{"compound": "Sc₂Zr₃Ti₃P₄", "space_group": "Pmn2₁", "system": "superlattice, 2/2 stacking", "method": "hybrid DFT (HSE06)", "V/N [Å³/atom]": 16.9}